Computed values

crystal	space group	case	functional	remark	formation enthalpy [eV/atom]	observed
hafnium phosphide	Fm-3m	-	LDA	doubtful: it includes the strain energy of another functional's geometry	-1.33	-
MgCuO2	P2_1/m	-	LDA	doubtful: it includes the strain energy of another functional's geometry	-1.70	-
RuCuAl<sub>2</sub>	Cmme	-	MACE-MPA-0 (machine-learned potential)	-	-0.52	-
Hf<sub>2</sub>TaNb<sub>2</sub>C<sub>5</sub>	C2/m	-	r2SCAN	-	-0.92	-
ScGa<sub>2</sub>PO<sub>7</sub>	Cm	-	PBE	doubtful: it includes the strain energy of another functional's geometry	-2.27	-
Ni<sub>2</sub>AlAs	Pmc2<sub>1</sub>	-	PBE	doubtful: it includes the strain energy of another functional's geometry	-0.36	-
HfTiSiGeO<sub>8</sub>	I-4m2	-	MS2	doubtful: it includes the strain energy of another functional's geometry	-2.87	-
HfSSe	P3m1	-	r2SCAN	doubtful: it includes the strain energy of another functional's geometry	-1.68	-
iron(II) chloride	R-3m	2D sheet, 1-layer slab	PBE	doubtful: it includes the strain energy of another functional's geometry	-0.76	-
Cu2InAlO4	P-6m2	-	SevenNet-0 (machine-learned potential)	-	-1.54	-
GeSb<sub>2</sub>Se<sub>2</sub>Te<sub>2</sub>	R3m	2D sheet, 1-layer slab	rev-vdW-DF2	-	-0.11	-
TaNbC<sub>2</sub>	P-6m2	-	PBEsol	doubtful: it includes the strain energy of another functional's geometry	-0.44	-
SnPtSe<sub>4</sub>	P2/m	-	PET-OMAD-S (machine-learned potential)	doubtful: it includes the strain energy of another functional's geometry	-0.39	-
CoNi<sub>2</sub>Si<sub>6</sub>	Immm	-	PBEsol	-	-0.53	-
3R-MoSe2	R3m	sheet, 1 layer	PBE+D3(BJ)	-	-0.57	-
Nb5C2N3	P-6m2	-	LDA	-	-1.05	-
WMoS2Se2	Pm	-	PET-OMAD-S+D3(BJ) (machine-learned potential)	-	-0.85	-
Hf3ZrN4	C2/m	-	r2SCAN	-	-1.99	-
Hf<sub>3</sub>SeS<sub>5</sub>	P31m	2D sheet, 1-layer slab	LDA	doubtful: it includes the strain energy of another functional's geometry	-1.58	-
NbVN<sub>2</sub>	P3m1	-	PBE	-	-0.81	-
magnesium silicon nitride	R-3m	-	PBEsol	-	-1.11	-
nickel aluminum oxide spinel	-	-	revPBE	doubtful: it includes the strain energy of another functional's geometry	-2.06	formation enthalpy = -459.25 kcal/mol (298 K)
PbFCl-type bismuthyl bromide	-	2D sheet, 1-layer slab	r2SCAN+D3(BJ)	-	-1.32	-
CsRb3Br2I2	I4mm	-	PBEsol	-	-1.73	-